First-principles data

Q: What does PBE0-D3(BJ)//ωB97X-D3(BJ) give for the gas-phase abstraction Ni(Me-amd)2 + CH3 → Ni(CH3NC(CH2)NCH3)(Me-amd) + CH4 (Me-amd: N,N'-dimethylacetamidinate) (remark: the same calculation in ωB97M-V missed its lab check on activation energies)?
A: The enthalpy of activation at 298 K (doublet pathway, from separated reactants) is 25.0 kJ mol⁻¹.

Task: estimate the ωB97M-V//ωB97X-D3(BJ) result for the gas-phase protolysis TaI5 + H2O2 → Ta(OOH)I4 + HI (remark: this method missed its lab check on activation energies).
Answer: enthalpic barrier at 298 K from infinitely separated reactants along the singlet reaction path 16.5 kJ mol⁻¹